Computed values

| Crystal | Space group | System | Theory | Magnetization M [μB/atom] |
|---|---|---|---|---|
| rhombohedral Mn2Pt2SnSb | R3m, #160 | - | SCAN | 1.3 |
| trigonal VFe2 | P-3m1, #164 | - | RPBE | 0.7 |
| trigonal MoReTe4 | P-3m1, #164 | - | PBE+D3(BJ) | 0.1 |
| hexagonal WVSe2Te2 | P-6m2, #187 | in the unit cell of WMoSe2Te2 | LDA | 0.1 |
| orthorhombic MnFe3Ni3Co | Pmm2, #25 | - | WC | 1.8 |
| orthorhombic MgLa2Co4Ge4 | Cmcm, #63 | - | GGA-PBE | 0.0 |
| monoclinic Co2PdPt | P2_1/m, #11 | - | WC | 1.1 |
| orthorhombic TiCrO4 | Pmn2_1, #31 | [010]–[001] shear strain: +2.25% | GGA-PBEsol | 0.3 |